Within LAK on r²SCAN geometries, an O atom (bonded to 2 Ga and 1 Zn at 1.82 to 2.05 Å) in amorphous gallium zinc oxide with an atomic Ga:Zn ratio of 1:1 (defect-free, quenched sample 3) (remark: such values missed their lab check; a learned potential made the glass) is found to have a C_Q (e²qQ/h) of ¹⁷O of 3.43 MHz. Within LAK on r²SCAN geometries, an O atom (bonded to 4 Ga; 2.98 Å from the defect) at interstitial H (charge -1; as H on metal; nearest metals Ga at 1.5 Å, Ga at 2.6 Å, Ga at 2.6 Å, Ga at 2.7 Å and Ga at 3.4 Å) in amorphous Ga2O3 (remark: such values missed their lab check; a learned potential made the glass; usually not the lowest form at this charge) is found to have a C_Q (e²qQ/h) of ¹⁷O of -2.28 MHz. Within LAK on r²SCAN geometries, an O atom (bonded to 1 Ga and 2 Zn at 1.82 to 2.00 Å) in amorphous gallium zinc oxide with an atomic Ga:Zn ratio of 1:2 (defect-free, quenched sample 3) (remark: such values missed their lab check; a learned potential made the glass) is found to have a C_Q (e²qQ/h) of ¹⁷O of -4.35 MHz. Within HSE06 on r²SCAN geometries, an O atom (bonded to 1 In and 3 Ga; to 1 In and 2 Ga without the defect; 3.20 Å from the defect) at an O vacancy holding two H (charge +2; as one H on metal and a hydroxyl; the missing O was bonded to 2 Ga and 1 Zn; nearest metals Ga at 1.8 Å, Ga at 1.9 Å, Zn at 2.6 Å, Ga at 2.9 Å and Ga at 3.7 Å) in amorphous 1:4:1 indium-gallium-zinc oxide (remark: such values missed their lab check; a learned potential made the glass) is found to have a C_Q (e²qQ/h) of ¹⁷O of 3.44 MHz. An O atom (bonded to 2 In and 1 Ga at 1.82 to 2.17 Å) in amorphous 3:2:1 indium-gallium-zinc oxide (defect-free, quenched sample 4) was studied in r²SCAN with semicore states (remark: such values missed their lab check; a learned potential made the glass), where its C_Q (e²qQ/h) of ¹⁷O equals 3.28 MHz. An O atom (bonded to 4 Zn; 2.81 Å from the defect) at an O vacancy holding two H (charge +2; as one H on metal and a hydroxyl; the missing O was bonded to 4 Zn; nearest metals Zn at 1.9 Å, Zn at 1.9 Å, Zn at 2.1 Å, Zn at 3.2 Å and Zn at 3.4 Å) in amorphous indium zinc oxide with an atomic In:Zn ratio of 1:3 was studied in r²SCAN (remark: such values missed their lab check; a learned potential made the glass), where its C_Q (e²qQ/h) of ¹⁷O equals -2.67 MHz and its η (EFG) equals 0.49. An O atom (bonded to 1 In and 2 Ga at 1.83 to 2.13 Å) in amorphous 1:2:1 indium-gallium-zinc oxide (defect-free, quenched sample 8) was studied in LAK on r²SCAN geometries (remark: such values missed their lab check; a learned potential made the glass), where its C_Q (e²qQ/h) of ¹⁷O equals 5.41 MHz. Within r²SCAN, an O atom (bonded to 3 Ga; 2.76 Å from the defect) at interstitial H (charge -1; as H on metal; nearest metals In at 1.8 Å, In at 2.1 Å, Ga at 2.7 Å, In at 3.2 Å and Ga at 3.4 Å) in amorphous indium gallium oxide with an atomic In:Ga ratio of 1:1 (remark: such values missed their lab check; a learned potential made the glass; usually not the lowest form at this charge; includes a lasting rearrangement of the glass) is found to have a C_Q (e²qQ/h) of ¹⁷O of 6.00 MHz and a η (EFG) of 0.38. Within LAK on r²SCAN geometries, an O atom (bonded to 2 In and 1 Zn; 3.90 Å from the defect) at an O vacancy with one H 2.6 Å away (charge -1; as H on metal; the missing O was bonded to 2 In and 1 Zn; the metals nearest to the vacant site are Zn at 1.7 Å, In at 1.7 Å, In at 1.9 Å, In at 3.2 Å and Zn at 3.7 Å) in amorphous indium zinc oxide with an atomic In:Zn ratio of 1:2 (remark: such values missed their lab check; a learned potential made the glass; metals trap two of the electrons, and in HSE06 such forms are almost never as stable as charge +1) is found to have a C_Q (e²qQ/h) of ¹⁷O of 2.84 MHz. An O atom (bonded to 4 In; 3.66 Å from the defect) at interstitial H (charge +1; as a hydroxyl; nearest metals In at 2.4 Å, In at 2.4 Å, In at 2.8 Å, In at 2.9 Å and In at 2.9 Å) in amorphous indium gallium oxide with an atomic In:Ga ratio of 3:1 was studied in r²SCAN (remark: such values missed their lab check; a learned potential made the glass; the sign means little, as η is near 1), where its C_Q (e²qQ/h) of ¹⁷O equals -1.73 MHz and its η (EFG) equals 0.99. An O atom (bonded to 3 Zn; 3.19 Å from the defect) at interstitial H (charge -1; as H on metal; nearest metals Zn at 1.6 Å, Zn at 1.8 Å, Zn at 3.1 Å, Zn at 3.2 Å and Ga at 3.3 Å) in amorphous gallium zinc oxide with an atomic Ga:Zn ratio of 1:5 was studied in HSE06 on r²SCAN geometries (remark: such values missed their lab check; a learned potential made the glass; usually not the lowest form at this charge), where its C_Q (e²qQ/h) of ¹⁷O equals 5.15 MHz. Within LAK on r²SCAN geometries, an O atom (bonded to 1 In and 2 Zn; 1.99 Å from the defect) at interstitial H (charge -1; as a hydroxyl; nearest metals Zn at 2.4 Å, Zn at 2.6 Å, In at 2.7 Å, In at 2.8 Å and In at 2.8 Å) in amorphous indium zinc oxide with an atomic In:Zn ratio of 2:1 (remark: such values missed their lab check; a learned potential made the glass; it may ionize in a larger cell; metals trap two of the electrons, and in HSE06 such forms are almost never as stable as charge +1) is found to have a C_Q (e²qQ/h) of ¹⁷O of -4.80 MHz.